Computed values

| Formula | Space group | Functional | Remark | net magnetic moment μ [μB/atom] |
|---|---|---|---|---|
| alpha-nickel(II) sulfide | P6₃/mmc, No. 194 | HSE06+D3 | D3 may have made this false; in its own antiferromagnetic order | 0.00 |
| Tl-2212 (Tl-2212) | - | PBE+D3 | - | 0.00 |